DFT results

When Ra₂NaAg₃Si₂S₈ in P2, #3 is calculated with HSE12s (remark: doubtful: it includes the strain energy of another functional's geometry), the energy of mixing from RaAg2SiS4 and RaNa2SiS4 in the I222 structure is -1.866 meV/atom.